Simulation summary

## BaInAlGe2 (P3m1)
DFT (r2SCAN) results
density of states within about 0.2 eV of the Fermi energy: 0.077 states/eV per atom

## Se (R-3)
PET-OMAD-S+D3(BJ) (machine-learned potential) results
remark: doubtful: it relaxed to a cell whose proportions differ from the given one's by over 8%
relative energy E_rel (reference: C2/c structure): -79.85 meV per atom

## CsICl6 (R-3m)
r2SCAN+D3(BJ)-ATM results
ΔH_f: -0.89 eV per atom

## Ni2B (C2/m)
DFT (r2SCAN) results
density of states within about 0.2 eV of the Fermi energy: 0.445 states/eV per atom
Drude ħω_p (rms average over x, y and z): 4.674 eV
direction-averaged resistivity scaling figure of merit (ρ_0λ): 9.633 10⁻¹⁶ Ω m²

## Nb3CoAl3Ge2 (P-62m)
DFT (r2SCAN) results
atomic volume: 15.1 A^3/atom

## Al3NPAs (P3m1), ε_[1-100] = +1%, uniaxial
DFT (r2SCAN) results
lowest zone-center optical phonon frequency (negative if imaginary): 53.93 cm-1

## Lu3ScC2F4 (Cm)
DFT (PBEsol) results
remark: doubtful: two programs disagree under PBEsol
atomic volume: 15.6 A^3/atom

## Ti3Pt2PdGa2Al (Amm2)
SevenNet-l3i5 (machine-learned potential) results
G_Hill: 27.97 GPa
aggregate Young's modulus Y (VRH): 78.10 GPa
Poisson's ratio (Hill): 0.396
aggregate compressional wave velocity V_P: 4.157 km/s
v_t (polycrystal): 1.724 km/s
Debye temperature from elastic constants: 231.3 K